Compound, System, Functional, Remark, C_Q(⁶⁷Zn) [MHz]
non-crystalline In–Ga–Zn oxide with [In]:[Ga]:[Zn] = 1:1:2, "Zn atom (bonded to 4 O; to 3 O without the defect; 3.18 Å from the defect) at an O vacancy (charge 0; the missing O was bonded to 2 Ga and 1 Zn; nearest metals Ga at 1.4 Å, Ga at 1.4 Å, Zn at 2.1 Å, In at 3.1 Å and Zn at 3.2 Å)", LAK on r²SCAN geometries, such values missed their lab check; a learned potential made the glass, -31.0